Within r2SCAN+D3(BJ)-ATM, Al6ScTi (P4/mmm) is found to have a density of states within about 0.4 eV of the Fermi energy of 0.403 states/eV per atom.